DFT results

Q: What does RPBE give for B migration along the N-terminated Cu(111)/TiN(111) coincidence interface (near-coincidence 4:3 cell, rotated through 30°, TiN layer under -2.4% and -2.4% in-plane strain) (remark: the same calculation in r2SCAN missed its lab check; an idealized interface)?
A: The energy of the segregated solute minus that at its most stable site in bulk Cu is -1.41 eV.